| Crystal | Space group | System | Functional | Remark | Result |
|---|---|---|---|---|---|
| LiYI4 | P2/m | - | rev-vdW-DF2 | without LO-TO splitting | highest zone-center phonon frequency 234 cm⁻¹ |
| GeBiTe3 | P-31m | Sn substituting for Bi, 1 in 6 | HSE06+D3(BJ) | - | calculated widest gap near the Fermi level 0.465 eV; calculated gap between filled and empty levels 0.000 eV |